First-principles data

InGaZnO4 (amorphous, quench rate = 270 K/ps), O atom (bonded to 1 In, 1 Ga and 1 Zn; 3.24 Å from the defect) at interstitial H (charge -1; as H on metal; nearest metals Zn at 1.7 Å, In at 2.0 Å, Zn at 2.1 Å, Ga at 2.7 Å and Ga at 3.4 Å) / LAK on r2SCAN geometries (remark: such values missed their lab check; a learned potential made the glass; usually not the lowest form at this charge) / ¹⁷O quadrupole coupling C_Q (eQV_zz/h): 4.53 MHz